DFT results

Formula, System, Method, Remark, Result
W diffusion along the coincidence interface of Ru(0001) with bcc Ta(110), "matched at 6:5 surface cells, rotated by 19.5°, Ta strained by 0.2% and -1.8%", RPBE, "the same calculation in r2SCAN missed its lab check; an idealized interface; metastable, as the host can rebuild around the defect", W_Ru–V_Ru pair migration barrier along [2-1-10] 2.07 eV; W_Ru–V_Ru pair migration barrier along [01-10] 2.25 eV
interstitial C at the Σ3 (112)[1-10] STGB in fluorite CoSi2, one solute atom per 1.04 nm², r²SCAN, not checked against measurements; it's nearly two separate defects in one place, "segregation energy from its most stable form, which pushes one Co off its site into an interstice, in bulk CoSi2 (negative if bound) (most stable site) -0.71 eV"
amorphous indium zinc oxide with an atomic In:Zn ratio of 1:1, "O atom (bonded to 2 In and 2 Zn; 3.89 Å from the defect) at interstitial H (charge -1; as a hydroxyl; nearest metals In at 2.5 Å, In at 2.7 Å, In at 2.8 Å, In at 2.8 Å and In at 3.1 Å)", HSE06 on r²SCAN geometries, "such values missed their lab check; a learned potential made the glass; it may ionize in a larger cell; metals trap two of the electrons, and in HSE06 such forms are almost never as stable as charge +1", ¹⁷O quadrupole coupling constant (C_Q) -2.19 MHz
ZnO:Nb (P6₃mc) with [Nb] = 5.9×10²⁰ cm⁻³ (1.39% of Zn sites), "periodic array of neutral dopants, at the undoped r2SCAN lattice, site symmetry m, no spin-orbit coupling", LAK on r²SCAN geometries, "not checked against measurements; another form is close in energy, and other methods may prefer it", "energy shift on doping of the lowest component of the split valence band maximum in the majority-spin channel -0.295 eV; spectral weight, lowest split VBM level (majority spin) 16 %; doping-induced energy shift of the second-lowest VBM sublevel, majority spin 0.050 eV; majority-spin spectral weight carried by the second-lowest level arising from the splitting of the valence band maximum (VBM) 74 %"